DFT results

* rhombohedral AlSnS2 (aluminum tin sulfide) (R-3m), (11-20)-oriented surface, 6.9 Å thick layer: HISS N(E) within ~0.2 eV of EF 0.168 states/eV per atom